{"formula": "CrNa₃N₃", "sg": "Cmc2₁, orthorhombic", "xc": "r²SCAN", "⟨V_Bader⟩(Na) [Å^3]": 9.0, "⟨V_Bader⟩(Cr) [Å^3]": 8.0, "⟨V_Bader⟩(N) [Å^3]": 20.3}